## pyrite-type GeN2, -2% uniaxial strain parallel to [111]
evGW@r²SCAN results
calculated band gap: 4.55 eV

## Tl2VSCl5 (space group I4mm, tetragonal)
HSE12 results
calculated smallest direct gap: 2.549 eV